First-principles data

Q: What does rev-vdW-DF2 give for Pt(CH2CHCH2)(CH2CCH2) adsorbed on Pt(111)?
A: The shortest platinum-platinum bond from adsorbate to surface is 2.63 angstrom, the nearest surface Pt distance from adsorbate C is 1.97 angstrom, the longest Pt-C bond length in the adsorbate is 2.23 angstrom and the r_max(C–C), adsorbate-internal bonds is 1.48 angstrom.

Task: estimate the rev-vdW-DF2 result for adsorbed PtF5 on the Si-terminated (011) facet of PtSi (axes chosen so that b < a < c) (remark: some starts fell apart, so it may be short-lived).
Answer: shortest platinum-platinum bond from adsorbate to surface 2.71 angstrom, nearest surface Si distance from adsorbate F 1.68 angstrom and longest Pt-F bond length in the adsorbate 2.26 angstrom